With HSE06 hybrid DFT, we obtain for AgBiO2 (0 1 0) (C2/m) (3.5 Å thick film) an electron affinity of 2.55 eV.
With DFT-LDA, we obtain for NiAs-type MgTe (10-10) (P6_3/mmc) (14.5 Å thick film) an electron affinity of 5.07 eV.
Calculations on the (110) surface of chalcopyrite CuInSe2 (I-42d) (8.2 Å film) with DFT (PBE) yield an electron affinity of 4.24 eV. As measured, CuInSe2 (chalcopyrite, I-42d) has an electron affinity of 4.58 eV (300 K).
With r²SCAN+D4, we obtain for a sheet of Bi3SbTe6 (Cm) (3 layers) (remark: doubtful) an electron affinity of 4.47 eV.
With HSE06@PBE, we obtain for β-PtI2 (0 0 1) (10.0 Å thick film) an electron affinity of 5.18 eV.
With DFT (PBE), we obtain for MgCdO2 (1 1 0) (P4/mmm) (6.9 Å thick film) an electron affinity of 3.82 eV.
Calculations on the (010) surface of Cs2Te (Pnma) (8.6 Å film) with PBE0@PBE yield an electron affinity of 1.20 eV. Experimentally, Cs2Te (Pnma) has an electron affinity of 0.2 eV.
With PBE+D3(BJ), we obtain for a two-dimensional crystal of In5GaSe6 (Cm) (2 ML) (remark: doubtful) an electron affinity of 4.62 eV.
Calculations on the (1 1 0) surface plane of thorite (ThSiO4) (12.6 Å thick film) with HSE06 hybrid DFT yield an electron affinity of 2.22 eV.
With r²SCAN+rVV10, we obtain for a sheet of 3R-MoS2 (R3m) (4 layers) (remark: doubtful) an electron affinity of 4.28 eV. In the lab, MoS2 (P63/mmc) shows an electron affinity of 4 eV.
With DFT (PBE), we obtain for Mg2AsI (11-20) (R3m) (6.7 Å thick film) an electron affinity of 3.55 eV.
Calculations on t-ZrO2 (1 0 0) (7.2 Å thick film) with r2SCAN meta-GGA yield an electron affinity of 2.30 eV. In experiments on ZrO2 (phase not stated), the electron affinity is 2.4 eV.
With vdW-DF-cx, we obtain for Si (0 0 1) (H-capped slab of thickness 8.2 Å) an electron affinity of 3.72 eV.
Calculations on a sheet of δ-GaSe (P63mc) (3 layers) with DFT-LDA yield an electron affinity of 4.51 eV. In the lab, GaSe (phase not stated) shows an electron affinity of 3.35 eV.
With DFT (PBEsol), we obtain for the (100) surface of Mg5S4Te (I-4m2) (4.1 Å film) an electron affinity of 3.25 eV.
With DFT-LDA, we obtain for o-HfO2 (1 0 0) (Pca2_1) (10.4 Å thick film) an electron affinity of 3.38 eV. Experimentally, HfO2 (phase not stated) has an electron affinity of 2.7 eV.
With HSE06@PBE, we obtain for PbF2 (1 1 1) (Fm-3m) (6.8 Å thick film) an electron affinity of 1.81 eV.
Calculations on chalcopyrite AgGaSe2 (1 1 0) (8.4 Å thick film) with HSE06 hybrid DFT yield an electron affinity of 3.93 eV.
With HSE06@PBE, we obtain for the (100) surface of θ-Al2O3 (C2/m) (5.8 Å film) an electron affinity of 2.39 eV. In experiments on Al2O3 (phase not stated), the electron affinity is 1.35 eV.
Calculations on GeMg2Se3 (11-20) (P-3m1) (3.9 Å thick film) with DFT (PBE) yield an electron affinity of 3.57 eV.
Calculations on AlBN2 (11-20) (P3m1) (7.2 Å thick film) with PBE0@PBE yield an electron affinity of 1.83 eV.
Calculations on LuF3 (10-10) (P-3m1) (13.4 Å thick film) with DFT (PBE) yield an electron affinity of 2.02 eV.
Calculations on AlGaN2 (11-20) (P3m1) (6.3 Å thick film) with PBE0@PBE yield an electron affinity of 2.90 eV.
With DFT-LDA, we obtain for CdZnSeTe (11-20) (R3m) (6.3 Å thick film) an electron affinity of 4.04 eV.